Simulation summary

Q: What does HSE06-D3(BJ)//r2SCAN+rVV10 give for the etch step (*O)SiF(CH3)2 + HCl(g) → *OH + SiClF(CH3)2(g) (HCl breaking the last Si-O back bond) on low-cristobalite SiO2(101) carrying 4.9 single silanol (≡Si–OH) sites per nm² (computational cell spanning 1.63 nm² in the surface plane) (remark: not checked against measurements)?
A: The reactant adsorption energy (negative if bound) is -0.41 eV, the energy of reaction for infinitely separated reactants and products is 0.48 eV, the energy of reaction from infinitely separated reactants to surface-bound products prior to desorption is -0.05 eV and the E_des of the gaseous product is 0.53 eV.

Q: What does ωB97M-V//r2SCAN+rVV10 give for the reaction O-H* + Ti(NMe2)4 → O-Ti(NMe2)3* + HNMe2 (first ligand exchange) on mixed OH- and H-terminated Ge(100)-(2×1), one of each on every dimer, OH all on one side of the dimer row (cell cross-section 1.28 nm² parallel to the surface) (remark: not checked against measurements)?
A: The adsorption energy before reaction (negative if bound) is -0.93 eV, the E_rxn (separated products vs. separated reactants) is -1.43 eV, the E_rxn with the gaseous product still adsorbed, relative to the separated reactants is -1.53 eV and the ΔE_des of the gaseous product is 0.09 eV.

Task: estimate the r2SCAN+rVV10 result for the reaction SiH2Cl2(g) → SiH2Cl* + Cl* (dissociative adsorption) at two top atoms that face each other across a trough (bare Si and bare Si) on otherwise hydrogen-terminated Si(110) surface (cell cross-section 1.25 nm² parallel to the surface) (remark: not checked against measurements).
Answer: adsorption energy before reaction (negative if bound) -0.30 eV and energy of reaction, from isolated reactants to product -2.32 eV